DFT results

| formula | system | theory | ionization potential [eV] |
|---|---|---|---|
| CuPt-type Ga₂AsSb (112̄0) surface | 8.3 Å thin film | GGA-PBE | 4.6 |